HSE predicts that Cu₃Si₂ in C2/m (remark: doubtful: it includes the strain energy of another functional's geometry) has a formation energy per atom of 0.10 eV atom⁻¹.

HSE gives Ga₃AlSb₄ in P3m1 (remark: doubtful: it includes the strain energy of another functional's geometry) a formation energy per atom of -0.25 eV atom⁻¹.

MACE-MPA-0 (machine-learned potential) predicts that Cs₂TlVSe₄ in I-42m has a formation energy per atom of -0.90 eV atom⁻¹.

r2SCAN+D3(BJ) gives Ca₄AsSeSCl in I-4m2 a formation energy per atom of -2.22 eV atom⁻¹.

GGA-PBEsol gives LuGe₂NbO₈ in I-4 a formation energy per atom of -2.42 eV atom⁻¹.

LDA predicts that InGaF₆ in R-3 has a formation energy per atom of -2.76 eV atom⁻¹.

GGA-PBEsol predicts that Sc₄AsSb₂Bi in P2/m has a formation energy per atom of -1.00 eV atom⁻¹.

LDA gives CdHg3Se2Te2 in Cmm2 (remark: doubtful: it includes the strain energy of another functional's geometry) a formation energy per atom of -0.22 eV atom⁻¹.